Relaxed structures from a DFT study of Rh(cyclo[C(CH2)CHCHCHCH]) adsorbed on Rh(211) precovered with 5.6 O per nm²

They can include metastable forms and reference structures, such as a clean host or a free molecule. Learned potentials proposed many of the starting structures, and made any amorphous part.

A slab (C6H6O6Rh73), relaxed in rev-vdW-DF2 with the first 36 atoms held:
91
Lattice="10.4379 0 0 -2.0876 10.227 0 0 0 25" pbc="T T F"
Rh 9.394 0.852 6
Rh 7.307 2.557 6
Rh 5.219 4.261 6
Rh 3.131 5.966 6
Rh 1.044 7.67 6
Rh -1.044 9.375 6
Rh 3.479 0 6.778
Rh 1.392 1.704 6.778
Rh -0.696 3.409 6.778
Rh 7.654 5.114 6.778
Rh 5.567 6.818 6.778
Rh 3.479 8.523 6.778
Rh 5.915 0.852 7.556
Rh 3.827 2.557 7.556
Rh 1.74 4.261 7.556
Rh -0.348 5.966 7.556
Rh 8.002 7.67 7.556
Rh 5.915 9.375 7.556
Rh 0 0 8.334
Rh 8.35 1.704 8.334
Rh 6.263 3.409 8.334
Rh 4.175 5.114 8.334
Rh 2.088 6.818 8.334
Rh 0 8.523 8.334
Rh 2.436 0.852 9.112
Rh 0.348 2.557 9.112
Rh 8.698 4.261 9.112
Rh 6.611 5.966 9.112
Rh 4.523 7.67 9.112
Rh 2.436 9.375 9.112
Rh 6.959 0 9.89
Rh 4.871 1.704 9.89
Rh 2.783 3.409 9.89
Rh 0.696 5.114 9.89
Rh -1.392 6.818 9.89
Rh 6.959 8.523 9.89
Rh 7.3 2.54 10.63
Rh 5.23 4.272 10.602
Rh 3.115 5.957 10.628
Rh 9.363 0.846 10.673
Rh 1.04 7.639 10.683
Rh -1.043 9.377 10.656
Rh 1.379 1.693 11.446
Rh 9.731 3.386 11.396
Rh 7.667 5.106 11.418
Rh 5.56 6.823 11.416
Rh 3.463 8.506 11.392
Rh 1.379 10.206 11.456
Rh 5.897 0.855 12.174
Rh 3.843 2.566 12.197
Rh 1.749 4.241 12.174
Rh -0.378 5.986 12.196
Rh 8.03 7.681 12.163
Rh 5.941 9.35 12.183
Rh 6.26 3.461 12.898
Rh 4.226 5.112 12.892
Rh 0.001 0.013 13.053
Rh 8.273 1.674 13.095
Rh 2.076 6.737 13.093
Rh 0.016 8.527 13.074
Rh 8.662 4.241 13.733
Rh 6.588 5.931 13.715
Rh 4.508 7.625 13.716
Rh 2.421 0.838 13.775
Rh 0.284 2.503 13.76
Rh 2.425 9.314 13.762
Rh 0.597 5.022 14.537
Rh 6.969 8.497 14.465
Rh 5.151 1.888 14.598
Rh 2.944 3.691 14.596
Rh -1.378 6.772 14.636
Rh 4.864 10.079 14.571
O 7.13 1.758 14.835
O 2.425 5.608 14.824
O 3.31 1.891 15.234
O -0.594 3.589 15.207
O 3.663 8.648 15.216
Rh -1.049 9.402 15.31
O 7.173 6.764 15.415
C -0.776 6.618 16.705
H 1.384 8.609 16.713
H 0.206 6.141 16.808
C 0.36 8.92 16.919
C -0.776 8.029 17.023
C 1.992 0.032 17.123
H 2.615 0.922 17.099
H 8.848 6.022 17.131
C 0.576 0.005 17.337
C 8.5 8.874 17.267
H 7.484 8.509 17.393
H -0.063 0.869 17.505

A slab (C6H6O6Rh73), relaxed in rev-vdW-DF2 with the first 36 atoms held:
91
Lattice="10.4379 0 0 -2.0876 10.227 0 0 0 25" pbc="T T F"
Rh 9.394 0.852 6
Rh 7.307 2.557 6
Rh 5.219 4.261 6
Rh 3.131 5.966 6
Rh 1.044 7.67 6
Rh -1.044 9.375 6
Rh 3.479 0 6.778
Rh 1.392 1.704 6.778
Rh -0.696 3.409 6.778
Rh 7.654 5.114 6.778
Rh 5.567 6.818 6.778
Rh 3.479 8.523 6.778
Rh 5.915 0.852 7.556
Rh 3.827 2.557 7.556
Rh 1.74 4.261 7.556
Rh -0.348 5.966 7.556
Rh 8.002 7.67 7.556
Rh 5.915 9.375 7.556
Rh 0 0 8.334
Rh 8.35 1.704 8.334
Rh 6.263 3.409 8.334
Rh 4.175 5.114 8.334
Rh 2.088 6.818 8.334
Rh 0 8.523 8.334
Rh 2.436 0.852 9.112
Rh 0.348 2.557 9.112
Rh 8.698 4.261 9.112
Rh 6.611 5.966 9.112
Rh 4.523 7.67 9.112
Rh 2.436 9.375 9.112
Rh 6.959 0 9.89
Rh 4.871 1.704 9.89
Rh 2.783 3.409 9.89
Rh 0.696 5.114 9.89
Rh -1.392 6.818 9.89
Rh 6.959 8.523 9.89
Rh 9.38 0.838 10.643
Rh 5.239 4.271 10.616
Rh 3.12 5.954 10.631
Rh -1.034 9.366 10.643
Rh 7.303 2.53 10.683
Rh 1.044 7.635 10.673
Rh 1.384 1.705 11.434
Rh 9.722 3.391 11.397
Rh 7.653 5.099 11.436
Rh 5.563 6.831 11.422
Rh 3.461 8.504 11.39
Rh 1.377 10.208 11.444
Rh 5.878 0.865 12.183
Rh 3.829 2.596 12.167
Rh 1.744 4.247 12.172
Rh -0.391 5.987 12.198
Rh 7.997 7.692 12.196
Rh 5.92 9.361 12.169
Rh 4.245 5.128 12.917
Rh 0.095 0.003 12.979
Rh 6.262 3.408 13.006
Rh -0.004 8.499 13.03
Rh 8.368 1.61 13.091
Rh 2.093 6.748 13.074
Rh 0.326 2.542 13.745
Rh 8.636 4.207 13.748
Rh 6.567 5.942 13.716
Rh 4.503 7.665 13.735
Rh 2.393 9.334 13.728
Rh 2.42 0.869 13.784
Rh 4.895 1.775 14.457
Rh 0.554 5.066 14.54
Rh 2.898 3.788 14.637
Rh 9.019 6.808 14.621
Rh 6.984 8.821 14.628
Rh 4.689 10.218 14.578
O 2.367 5.703 14.839
O 8.601 0.549 14.853
O -0.596 3.598 15.204
O 3.571 8.723 15.213
O 3.17 1.997 15.317
O 7.112 6.974 15.298
Rh -0.847 9.351 15.315
H 1.455 8.182 16.646
C -0.983 6.54 16.729
H -0.107 5.896 16.871
C 0.495 8.64 16.884
C -0.763 7.931 17.031
H 3.095 0.591 17.067
H 8.529 6.098 17.108
C 0.259 10.032 17.103
C -1.771 8.947 17.292
C -1.14 10.224 17.352
H 0.452 0.948 17.533
H 7.61 8.745 17.454

A slab (C6H6O6Rh73), relaxed in rev-vdW-DF2 with the first 36 atoms held:
91
Lattice="10.4379 0 0 -2.0876 10.227 0 0 0 25" pbc="T T F"
Rh 9.394 0.852 6
Rh 7.307 2.557 6
Rh 5.219 4.261 6
Rh 3.131 5.966 6
Rh 1.044 7.67 6
Rh -1.044 9.375 6
Rh 3.479 0 6.778
Rh 1.392 1.704 6.778
Rh -0.696 3.409 6.778
Rh 7.654 5.114 6.778
Rh 5.567 6.818 6.778
Rh 3.479 8.523 6.778
Rh 5.915 0.852 7.556
Rh 3.827 2.557 7.556
Rh 1.74 4.261 7.556
Rh -0.348 5.966 7.556
Rh 8.002 7.67 7.556
Rh 5.915 9.375 7.556
Rh 0 0 8.334
Rh 8.35 1.704 8.334
Rh 6.263 3.409 8.334
Rh 4.175 5.114 8.334
Rh 2.088 6.818 8.334
Rh 0 8.523 8.334
Rh 2.436 0.852 9.112
Rh 0.348 2.557 9.112
Rh 8.698 4.261 9.112
Rh 6.611 5.966 9.112
Rh 4.523 7.67 9.112
Rh 2.436 9.375 9.112
Rh 6.959 0 9.89
Rh 4.871 1.704 9.89
Rh 2.783 3.409 9.89
Rh 0.696 5.114 9.89
Rh -1.392 6.818 9.89
Rh 6.959 8.523 9.89
Rh 7.296 2.553 10.624
Rh 5.228 4.273 10.613
Rh 3.125 5.963 10.634
Rh 9.369 0.847 10.671
Rh 1.041 7.653 10.702
Rh -1.044 9.368 10.665
Rh 9.725 3.392 11.396
Rh 7.649 5.108 11.432
Rh 5.571 6.816 11.428
Rh 3.466 8.506 11.419
Rh 1.397 10.221 11.415
Rh 1.393 1.699 11.457
Rh 5.896 0.848 12.184
Rh 3.824 2.571 12.2
Rh 1.739 4.243 12.179
Rh -0.375 5.975 12.183
Rh 8.011 7.67 12.183
Rh 5.931 9.349 12.166
Rh 6.233 3.44 12.892
Rh 4.243 5.118 12.911
Rh -0.001 0.017 12.979
Rh 8.256 1.706 13.054
Rh 2.112 6.728 13.089
Rh -0.027 8.516 13.074
Rh 8.665 4.237 13.712
Rh 4.536 7.654 13.726
Rh 2.401 0.865 13.828
Rh 0.297 2.483 13.797
Rh 6.595 5.934 13.837
Rh 2.435 9.332 13.849
Rh 0.591 5.044 14.543
Rh 8.997 6.754 14.471
Rh 6.981 8.451 14.488
Rh 5.039 1.918 14.608
Rh 2.933 3.716 14.627
Rh 4.894 10.154 14.594
O 0.647 9.339 14.745
O 7.003 1.871 14.82
O 2.413 5.629 14.826
O -0.601 3.602 15.219
Rh 9.484 0.594 15.267
O 3.242 1.936 15.329
O 3.758 8.683 15.251
C 6.731 6.091 16.055
H 6.048 5.279 16.328
C 8.181 5.985 16.317
C 6.388 7.499 16.319
H 8.665 5.047 16.588
C 8.713 7.291 16.567
H 5.383 7.821 16.596
C 7.596 8.248 16.606
H -0.748 7.514 16.999
C 7.685 9.655 16.977
H -1.766 9.959 17.359
H 6.852 10.02 17.602

A slab (C6H6O6Rh73), relaxed in rev-vdW-DF2 with the first 36 atoms held:
91
Lattice="10.4379 0 0 -2.0876 10.227 0 0 0 25" pbc="T T F"
Rh 9.394 0.852 6
Rh 7.307 2.557 6
Rh 5.219 4.261 6
Rh 3.131 5.966 6
Rh 1.044 7.67 6
Rh -1.044 9.375 6
Rh 3.479 0 6.778
Rh 1.392 1.704 6.778
Rh -0.696 3.409 6.778
Rh 7.654 5.114 6.778
Rh 5.567 6.818 6.778
Rh 3.479 8.523 6.778
Rh 5.915 0.852 7.556
Rh 3.827 2.557 7.556
Rh 1.74 4.261 7.556
Rh -0.348 5.966 7.556
Rh 8.002 7.67 7.556
Rh 5.915 9.375 7.556
Rh 0 0 8.334
Rh 8.35 1.704 8.334
Rh 6.263 3.409 8.334
Rh 4.175 5.114 8.334
Rh 2.088 6.818 8.334
Rh 0 8.523 8.334
Rh 2.436 0.852 9.112
Rh 0.348 2.557 9.112
Rh 8.698 4.261 9.112
Rh 6.611 5.966 9.112
Rh 4.523 7.67 9.112
Rh 2.436 9.375 9.112
Rh 6.959 0 9.89
Rh 4.871 1.704 9.89
Rh 2.783 3.409 9.89
Rh 0.696 5.114 9.89
Rh -1.392 6.818 9.89
Rh 6.959 8.523 9.89
Rh 9.412 0.847 10.621
Rh 7.294 2.534 10.648
Rh 3.144 5.967 10.646
Rh 1.032 7.661 10.637
Rh 5.211 4.239 10.702
Rh -1.04 9.354 10.676
Rh 1.391 1.692 11.415
Rh 9.733 3.409 11.414
Rh 7.634 5.096 11.416
Rh 5.571 6.805 11.412
Rh 3.483 8.527 11.44
Rh 1.374 10.207 11.408
Rh 5.915 0.838 12.169
Rh 3.781 2.568 12.2
Rh 1.735 4.275 12.198
Rh -0.337 5.941 12.159
Rh 7.977 7.668 12.179
Rh 5.905 9.397 12.192
Rh 8.428 1.725 12.94
Rh 2.124 6.843 12.934
Rh -2.073 10.215 12.967
Rh 6.288 3.31 13.073
Rh 4.139 5.092 13.07
Rh 0.009 8.431 13.105
Rh 0.344 2.599 13.719
Rh 8.685 4.245 13.744
Rh 2.349 0.805 13.777
Rh 6.567 5.918 13.823
Rh 4.482 7.708 13.814
Rh 2.446 9.377 13.752
Rh 4.711 1.654 14.549
Rh 2.694 3.386 14.498
Rh 0.729 5.201 14.514
Rh 7.054 8.605 14.516
Rh 8.931 6.786 14.551
Rh 7.022 0.392 14.723
O 4.789 5.953 14.734
O 0.304 7.354 14.84
O 6.487 2.336 14.87
O 3.566 0.194 15.213
Rh 9.532 0.89 15.201
O 7.857 5.295 15.25
O 5.296 8.798 15.334
C 2.191 2.897 16.546
C 2.745 4.221 16.495
C 0.406 4.436 16.537
C 1.637 5.176 16.502
C 0.734 3.008 16.593
H 3.776 4.494 16.721
H 1.748 6.229 16.762
C -0.162 1.938 16.871
H 2.717 1.993 16.857
H -0.56 4.817 16.871
H 9.29 2.235 17.266
H 0.292 1.064 17.367

A slab (C6H6O6Rh73), relaxed in rev-vdW-DF2 with the first 36 atoms held:
91
Lattice="10.4379 0 0 -2.0876 10.227 0 0 0 25" pbc="T T F"
Rh 9.394 0.852 6
Rh 7.307 2.557 6
Rh 5.219 4.261 6
Rh 3.131 5.966 6
Rh 1.044 7.67 6
Rh -1.044 9.375 6
Rh 3.479 0 6.778
Rh 1.392 1.704 6.778
Rh -0.696 3.409 6.778
Rh 7.654 5.114 6.778
Rh 5.567 6.818 6.778
Rh 3.479 8.523 6.778
Rh 5.915 0.852 7.556
Rh 3.827 2.557 7.556
Rh 1.74 4.261 7.556
Rh -0.348 5.966 7.556
Rh 8.002 7.67 7.556
Rh 5.915 9.375 7.556
Rh 0 0 8.334
Rh 8.35 1.704 8.334
Rh 6.263 3.409 8.334
Rh 4.175 5.114 8.334
Rh 2.088 6.818 8.334
Rh 0 8.523 8.334
Rh 2.436 0.852 9.112
Rh 0.348 2.557 9.112
Rh 8.698 4.261 9.112
Rh 6.611 5.966 9.112
Rh 4.523 7.67 9.112
Rh 2.436 9.375 9.112
Rh 6.959 0 9.89
Rh 4.871 1.704 9.89
Rh 2.783 3.409 9.89
Rh 0.696 5.114 9.89
Rh -1.392 6.818 9.89
Rh 6.959 8.523 9.89
Rh 5.216 4.256 10.623
Rh 3.126 5.968 10.628
Rh 1.041 7.654 10.638
Rh -1.057 9.362 10.65
Rh 9.376 0.855 10.653
Rh 7.29 2.547 10.688
Rh 1.366 1.7 11.432
Rh -0.695 3.402 11.393
Rh 7.646 5.085 11.419
Rh 5.566 6.809 11.419
Rh 3.475 8.508 11.421
Rh 1.375 10.203 11.404
Rh 5.929 0.838 12.169
Rh 3.812 2.543 12.183
Rh 1.747 4.263 12.17
Rh -0.342 5.963 12.216
Rh 8.018 7.663 12.174
Rh 5.94 9.386 12.177
Rh 4.154 5.164 12.941
Rh 2.088 6.822 12.991
Rh 0.008 8.517 13.039
Rh 8.347 10.2 13.044
Rh 8.324 1.641 13.121
Rh 6.199 3.438 13.051
Rh 2.408 0.812 13.691
Rh 8.708 4.255 13.736
Rh 6.634 5.938 13.711
Rh 4.494 7.597 13.747
Rh 2.391 9.32 13.729
Rh 0.384 2.506 13.864
Rh 0.774 5.17 14.456
Rh 6.975 8.498 14.538
Rh 4.88 1.625 14.577
Rh 2.976 3.461 14.582
Rh -1.258 6.763 14.626
Rh 4.853 10.145 14.559
O 8.997 2.587 14.729
O 4.956 3.541 14.794
Rh -0.988 9.408 15.289
O 1.247 3.546 15.44
O 7.347 6.681 15.388
O 5.205 8.405 15.43
O 3.023 10.141 15.431
H 1.506 8.69 16.622
C -0.602 6.639 16.684
H 0.395 6.187 16.773
C 0.481 8.972 16.853
H 2.7 0.98 17.016
C -0.63 8.055 16.998
C 2.093 0.079 17.051
H 9.051 6.029 17.143
C 0.683 0.02 17.31
C -1.801 8.876 17.272
H 7.631 8.494 17.428
H 0.029 0.871 17.488

A slab (O6Rh72), relaxed in rev-vdW-DF2 with the first 36 atoms held:
78
Lattice="10.4379 0 0 -2.0876 10.227 0 0 0 25" pbc="T T F"
Rh 9.394 0.852 6
Rh 7.307 2.557 6
Rh 5.219 4.261 6
Rh 3.131 5.966 6
Rh 1.044 7.67 6
Rh -1.044 9.375 6
Rh 3.479 0 6.778
Rh 1.392 1.704 6.778
Rh -0.696 3.409 6.778
Rh 7.654 5.114 6.778
Rh 5.567 6.818 6.778
Rh 3.479 8.523 6.778
Rh 5.915 0.852 7.556
Rh 3.827 2.557 7.556
Rh 1.74 4.261 7.556
Rh -0.348 5.966 7.556
Rh 8.002 7.67 7.556
Rh 5.915 9.375 7.556
Rh 0 0 8.334
Rh 8.35 1.704 8.334
Rh 6.263 3.409 8.334
Rh 4.175 5.114 8.334
Rh 2.088 6.818 8.334
Rh 0 8.523 8.334
Rh 2.436 0.852 9.112
Rh 0.348 2.557 9.112
Rh 8.698 4.261 9.112
Rh 6.611 5.966 9.112
Rh 4.523 7.67 9.112
Rh 2.436 9.375 9.112
Rh 6.959 0 9.89
Rh 4.871 1.704 9.89
Rh 2.783 3.409 9.89
Rh 0.696 5.114 9.89
Rh -1.392 6.818 9.89
Rh 6.959 8.523 9.89
Rh 7.3 2.541 10.636
Rh 5.221 4.264 10.614
Rh 3.117 5.957 10.636
Rh -1.039 9.38 10.642
Rh 9.371 0.841 10.692
Rh 1.038 7.646 10.691
Rh 1.379 1.692 11.442
Rh 9.73 3.386 11.391
Rh 7.653 5.106 11.419
Rh 5.559 6.815 11.419
Rh 3.458 8.506 11.391
Rh 1.383 10.212 11.442
Rh 8.027 7.701 12.143
Rh 5.892 0.854 12.174
Rh 3.839 2.57 12.191
Rh 1.746 4.239 12.174
Rh -0.377 5.972 12.18
Rh 5.926 9.347 12.18
Rh 6.251 3.465 12.916
Rh 4.233 5.112 12.915
Rh 0.011 0.01 13.052
Rh 8.26 1.68 13.1
Rh 2.082 6.724 13.099
Rh 0.008 8.534 13.052
Rh 2.417 0.829 13.74
Rh 8.657 4.235 13.724
Rh 6.606 5.96 13.739
Rh 4.505 7.624 13.723
Rh 0.281 2.503 13.758
Rh 2.397 9.298 13.759
Rh -1.373 6.83 14.463
Rh 6.965 8.542 14.464
Rh 5.09 1.868 14.593
Rh 2.9 3.655 14.591
Rh 0.569 5.058 14.557
Rh 4.842 10.091 14.559
O 7.077 1.774 14.816
O 2.411 5.584 14.816
O 3.241 1.838 15.229
O -0.598 3.604 15.193
O 3.652 8.657 15.194
O 7.358 6.88 15.417
